a-Si<sub>3</sub>N<sub>4</sub> (F: 4.3 nm⁻², NH: 4.3 nm⁻²), (1-ethyl-1,4-cyclohexadiene)(ethylbenzene)ruthenium adsorbed, 1.16 nm² supercell, gas pressure 10 Pa
functional: transition-state theory on ωB97M-V//r2SCAN+rVV10
remark: not checked against measurements; crowded by its periodic images; one patch of a glass that a learned potential made; the slab has a lower form
lg θ<sub>eq</sub> for molecular adsorption at 250 °C, with no reactions considered: -4.7

aminated monoclinic HfO<sub>2</sub>(001) surface with 3.8 NH<sub>2</sub> and 3.8 OH groups per nm² (all in bridging sites), reaction O-H* + MoO2Cl2 → O-MoO2Cl* + HCl at a full inhibitor layer of aniline (bound by aniline + NH2* → C6H6N* + NH3; 3.8 per nm²), less one molecule per cell,, lateral cell area: 1.06 nm²
functional: optB88-vdW//r2SCAN+rVV10
remark: not checked against measurements; from a constrained structure, not a true saddle; the slab has a lower form; the true top may be higher
apparent barrier (transition state vs. separated reactants): -0.21 eV
barrier height measured from the adsorbed state: 1.18 eV
transition-state destabilization by the inhibitor (positive if raised), inhibited minus uninhibited surface at their respective best sites: 0.49 eV

(101) face of α-cristobalite (SiO<sub>2</sub>) bearing 4.9 single silanol groups per square nanometer, HfCl4 adsorbed on a full inhibitor layer of (dimethylamino)trimethylsilane (bound by SiMe3(NMe2) + H* → SiC3H9* + C2H7N; 2.5 per nm²), less one molecule per cell,, lateral cell area: 1.63 nm²
functional: optB88-vdW//r2SCAN+rVV10
remark: not checked against measurements
energy change on adsorption of the intact molecule (negative if bound): -1.20 eV

bare (0001) face of ruthenium, reaction Mn(EtCp)2 → C14H17Mn* + H* (by C-H scission; Mn(EtCp)2 = bis(ethylcyclopentadienyl)manganese), lateral cell area: 1.01 nm²
functional: RPBE//r2SCAN+rVV10
remark: r2SCAN+rVV10 missed its lab check on barriers; crowded by its periodic images; the adsorbed molecule has a nearly broken bond
barrier height measured from the adsorbed state: 0.28 eV